Simulation summary

alpha-aluminum oxide, complex formed by an Al monovacancy and a La dopant on an Al site, charge -3, atom: O with 2 Al at 1.72 to 1.80 Å and 1 La at 2.06 Å, 2.0 Å from the defect; r2SCAN; Bader charge of O (ground state) -1.52 e; change in the Bader charge of O (from the perfect crystal) 0.15 e
amorphous SiO2 surface at a coverage of 4.1 Si-CH3 groups per nm², O atom (in C12H28HfO4; bonded to C and Hf, and to Si of the surface) of reacted Hf(OiPr)4 (split into C9H21HfO3 (on O) and C3H7O (on Si)), coverage 0.34 per nm²; r²SCAN on r²SCAN+rVV10 geometries (remark: one small patch, and a learned potential made the glass; other products may be lower); Bader charge of O (ground state) -1.39 e; Bader charge of O (with the core hole, counting its charge) -0.80 e; adsorbate's gain of Bader electrons with the core hole (which overstates the charge transfer) 0.16